Computed values

The adsorbed product of the step OH* + EtSH → SEt* + H2O on α-cristobalite SiO₂(101) with 4.9 Q³ silanols/nm² (coverage 0.61 per nm²) was studied in r2SCAN on r2SCAN+rVV10 geometries (remark: the product may have lower forms), where its ΔE_vac (adsorbate-covered minus adsorbate-free surface) equals -0.24 eV.
Intact adsorbed NH3 on a-Al₂O₃ (7.2 F/nm²) (coverage 0.90 per nm²) was studied in r2SCAN on r2SCAN+rVV10 geometries (remark: one small patch, and a learned potential made the glass; the surface is metastable, as it has a lower form; a bond of the surface opens), where its ΔE_vac (adsorbate-covered minus adsorbate-free surface) equals -0.77 eV.
Intact adsorbed benzene on clean Si(100)-p(2×2) surface with asymmetric dimers (coverage 0.85 per nm²) was studied in r2SCAN on r2SCAN+rVV10 geometries, where its ΔE_vac (adsorbate-covered minus adsorbate-free surface) equals -0.72 eV.
Within r2SCAN on r2SCAN+rVV10 geometries, reacted NF3 (split into NO (with O from the slab, with no bond to the surface) and 3 × F (on Hf)) on bare m-HfO₂(1̄11) surface (coverage 0.76 per nm²) (remark: other products may be lower) is found to have a ΔE_vac (adsorbate-covered minus adsorbate-free surface) of -0.18 eV.